Q: What does PBEsol give for perovskite-type PrAlO3 (fully optimized at 0 GPa, space group R-3c, pseudocubic axes chosen so that a ≤ b ≤ c) (remark: the same calculation in PBEsol on the r2SCAN+rVV10 structure missed its lab check)?
A: The optical permittivity along a is 4.65, the optical permittivity along b is 4.66 and the optical permittivity along c is 4.66.

Q: What does PBEsol on r2SCAN+rVV10 geometries give for perovskite-type NaTaO3 (Pnma phase, (001) film biaxially strained by 0%, pseudocubic setting with a ≤ b) (remark: this method missed its lab check)?
A: The optical permittivity along a is 5.28, the optical permittivity along b is 5.27 and the optical permittivity along c is 5.27.